Task: estimate the HSE06 result for Na₄H₈InBO₈Cl₂ (P4̄m2).
Answer: Na₂H₄BO₄Cl–Na₂H₄InO₄Cl mixing energy (P4/nmm endmembers as reference) 0.793 meV atom⁻¹